Formula, Symmetry, Method, Remark, Result
trigonal ordered MoGa₀.₇₅Al₄.₂₅, "P321, no. 150", PBEsol, -, resistivity at 300 K of a square wire 8 nm wide 36.6 μΩ cm
monoclinic BaCaN₃Ta, "Cc, no. 9", r2SCANh, -, computed band gap 3.4 eV
monoclinic CdCu₂Se₃SiTe, "Cm, no. 8", r2SCAN, -, lattice thermal conductivity along a at 300 K by the Boltzmann equation in r2SCAN 3.31 W/(m K); lattice thermal conductivity along b at 300 K by the Boltzmann equation in r2SCAN 3.44 W/(m K); lattice thermal conductivity along c at 300 K by the Boltzmann equation in r2SCAN 2.97 W/(m K); free path beyond which half of the heat is carried at 300 K by the Boltzmann equation in r2SCAN 147.8 nm; mean lattice thermal conductivity with one isotope of each element at 300 K by the Boltzmann equation in r2SCAN 3.26 W/(m K); share of the heat-carrying phonons' scattering that is by four-phonon collisions at 300 K by the Boltzmann equation in r2SCAN 14.4 %
(01-12)-oriented rhombohedral Ni₃O₆Si surface, "R3, no. 146", r2SCAN+U, may be polar, surface energy 1.4 J/m2